- Ni$_5$Fe$_3$Mn$_2$ (P2/m), neutral vacancy on the iron sublattice (V$_\text{Fe}$) (next to 3 Fe, 1 Mn and 8 Ni), simulation box of 30 atoms: SOGGA11 (remark: doubtful: the cells may be in different spin or electronic states, so their differences needn't come from the stated change) average DOS within approximately ±0.4 eV of the Fermi level 1.186 states/eV per atom
- Ni$_5$CoSi$_6$ (Pmm2): r²SCAN-L average DOS within approximately ±0.4 eV of the Fermi level 0.282 states/eV per atom
- BiAg$_4$Sr$_2$Sb$_3$ (C222): DFT (PBEsol) average DOS within approximately ±0.4 eV of the Fermi level 0.237 states/eV per atom
- Mg$_4$Sb$_2$N (I4/mmm): DFT (r2SCAN) average DOS within approximately ±0.4 eV of the Fermi level 0.375 states/eV per atom
- Ir$_3$Hf$_5$ (P6$_3$/mcm): MN12-L average DOS within approximately ±0.4 eV of the Fermi level 0.825 states/eV per atom
- In$_5$Ru$_4$La$_9$ (I4/mmm), neutral vacancy on the indium sublattice (V$_\text{In}$) (8-fold site), simulation box of 36 atoms: r²SCAN+SOC average DOS within approximately ±0.4 eV of the Fermi level 0.779 states/eV per atom
- ordered Sr$_{0.125}$Ca$_{0.875}$ (Fm-3m), strontium-site lanthanum (La$_\text{Sr}$), 1 in every 4 substituted: hybrid DFT (HSE06) average DOS within approximately ±0.4 eV of the Fermi level 0.962 states/eV per atom
- IrCoGeSi$_3$ (Cm): DFT (r2SCAN) average DOS within approximately ±0.4 eV of the Fermi level 0.322 states/eV per atom
- Ti3AlN2 (P63/mmc), neutral N vacancy, 48-atom cell: DFT (PBEsol) average DOS within approximately ±0.4 eV of the Fermi level 0.471 states/eV per atom
- CuAuY$_2$Si$_2$ (P-6m2), copper-site zinc (Zn$_\text{Cu}$), 1 in every 4 substituted: HSE12s average DOS within approximately ±0.4 eV of the Fermi level 0.362 states/eV per atom
- YOs2Si2 (I4/mmm), neutral Si vacancy, 25-atom cell: r²SCAN+SOC average DOS within approximately ±0.4 eV of the Fermi level 0.565 states/eV per atom
- NpH$_2$ (Fm-3m): DFT (PBEsol) (remark: not the ground state) average DOS within approximately ±0.4 eV of the Fermi level 1.496 states/eV per atom, spin polarization near E$_F$ 76.45 %, largest local spin magnetic moment μ$_{spin}$ 2.901 μB
- Cu$_4$IrHf (F-43m): PBEsol+SOC average DOS within approximately ±0.4 eV of the Fermi level 0.610 states/eV per atom
- Si$_2$CSn (Ama2): LDA+SOC average DOS within approximately ±0.4 eV of the Fermi level 0.316 states/eV per atom
- NiHf$_5$Sb$_3$ (P6$_3$/mcm), neutral vacancy on the nickel sublattice (V$_\text{Ni}$), simulation box of 36 atoms: DFT (r2SCAN) average DOS within approximately ±0.4 eV of the Fermi level 0.601 states/eV per atom
- Ti2PtCu (P4/mmm): DFT (LDA) average DOS within approximately ±0.4 eV of the Fermi level 1.122 states/eV per atom
- Rh$_6$NbHf (P-6m2), rhodium-site ruthenium (Ru$_\text{Rh}$) (site 2 of 2), 1 in every 18 substituted: DFT (r2SCAN) average DOS within approximately ±0.4 eV of the Fermi level 0.793 states/eV per atom
- La3Ga3Al8 (Immm), Hg substituting for Ga (10-fold site), 1 in 9: DFT (LDA) average DOS within approximately ±0.4 eV of the Fermi level 0.317 states/eV per atom
- InCu$_4$Ti$_3$ (P4/mmm): r²SCAN+D3(BJ)-ATM average DOS within approximately ±0.4 eV of the Fermi level 0.641 states/eV per atom, spin polarization near E$_F$ 11.85 %, largest local spin magnetic moment μ$_{spin}$ 0.945 μB
- NbMoCo2Si2 (Pmn21): AM05 average DOS within approximately ±0.4 eV of the Fermi level 0.641 states/eV per atom
- Ga$_4$AuIr$_3$Sr$_2$ (C222), gallium-site germanium (Ge$_\text{Ga}$) (site 1 of 3), 1 in every 12 substituted: DFT (PBEsol) average DOS within approximately ±0.4 eV of the Fermi level 0.488 states/eV per atom
- GaAuNi$_2$ (P4/mmm), gallium-site zinc (Zn$_\text{Ga}$), 1 in every 8 substituted: BEEF-vdW (remark: doubtful: the average over energy may be far from the value at the Fermi level itself, and can even change the other way) average DOS within approximately ±0.4 eV of the Fermi level 0.732 states/eV per atom
- ZnPt$_2$Rh (Cmmm): hybrid DFT (HSE06) average DOS within approximately ±0.4 eV of the Fermi level 0.564 states/eV per atom
- Mg14InBi (P4/mmm), neutral Mg interstitial, 32-atom cell: DFT (LDA) average DOS within approximately ±0.4 eV of the Fermi level 0.374 states/eV per atom
- Bi$_4$BaO$_6$Cl$_2$ (I4/mmm), neutral vacancy on the oxygen sublattice (V$_\text{O}$) (next to 4 Bi), simulation box of 26 atoms: r²SCAN+D3(BJ) average DOS within approximately ±0.4 eV of the Fermi level 0.132 states/eV per atom
- ScAl2Si (I-4m2): DFT (PBEsol) average DOS within approximately ±0.4 eV of the Fermi level 0.356 states/eV per atom
- Pd$_7$Ge (Fm-3m), neutral vacancy on the germanium sublattice (V$_\text{Ge}$), simulation box of 32 atoms: DFT (PBEsol) average DOS within approximately ±0.4 eV of the Fermi level 1.212 states/eV per atom
- Pd$_7$MgTe$_2$ (Fmmm): optB88-vdW average DOS within approximately ±0.4 eV of the Fermi level 0.469 states/eV per atom
- In$_7$AgBa$_2$ (P-4m2), neutral vacancy on the indium sublattice (V$_\text{In}$) (site 3 of 5), simulation box of 30 atoms: DFT (PBEsol) average DOS within approximately ±0.4 eV of the Fermi level 0.406 states/eV per atom
- Ta$_2$Ba$_3$LiO$_9$ (P-3m1), neutral boron interstitial (B$_\text{i}$), simulation box of 30 atoms: hybrid DFT (HSE06) average DOS within approximately ±0.4 eV of the Fermi level 0.060 states/eV per atom
- Mo$_2$WTa$_2$Si$_3$ (C2/c), neutral antisite tungsten on the tantalum sublattice (W$_\text{Ta}$), simulation box of 32 atoms: DFT (r2SCAN) average DOS within approximately ±0.4 eV of the Fermi level 0.468 states/eV per atom
- BiPd$_6$Ta (P4/mmm), neutral vacancy on the tantalum sublattice (V$_\text{Ta}$), simulation box of 32 atoms: optB88-vdW average DOS within approximately ±0.4 eV of the Fermi level 0.451 states/eV per atom